Simulation summary

cubic boron arsenide (space group F4̄3m) was studied in LAK (remark: doubtful: it includes the strain energy of another functional's geometry), where its formation energy equals -0.09 eV per atom.
The point defect Pb_Ga (site 2 of 4) in In₂Ga₄P₅As (space group P3m1) (1/16 substitution) was studied in r2SCAN, where its substitution energy equals 1.99 eV.
The neutral point defect Cᵢ in ZrNb₂N₃ (space group R32) (48-atom supercell) was studied in r2SCAN, where its largest shift of a host atom equals 0.673 Å.
Within r2SCAN, Sr₂YScAg₂S₂Se₄ (space group C2/m) is found to have a volume of 23.9 Å³ per atom.